First-principles data

DD-PBE0 on HSE06 geometries predicts that the magnesium–oxygen complex (Mg(C)–O(C)) in cubic diamond (C) (charge +2, spin 1, about C3v symmetry, nucleus: C with 4 C at 1.52 to 1.55 Å, 2.32 Å from the atom with the most spin, mean of 3 alike) has an isotropic ¹³C hyperfine coupling a of 11.6 MHz, an axial ¹³C hyperfine coupling b (A∥ = a + 2b) of 2.58 MHz and a net spin on the atom (in its Voronoi cell) of 0.037 electrons.

DD-PBE0 on HSE06 geometries predicts that the aluminum–magnesium complex (Al(Si)–Mg(Si)) in 4H-SiC (4H polytype, charge -1, spin 1, on the hexagonal site of Si and the quasi-cubic site of Si, about Cs symmetry, nucleus: C with 3 Si at 1.82 to 1.84 Å and 1 Mg at 2.08 Å, 3.4 Å from the atom with the most spin, mean of 2 alike) has an isotropic ¹³C hyperfine coupling a of 5.83 MHz, an axial ¹³C hyperfine coupling b (A∥ = a + 2b) of 5.45 MHz and a net spin on the atom (in its Voronoi cell) of 0.117 electrons.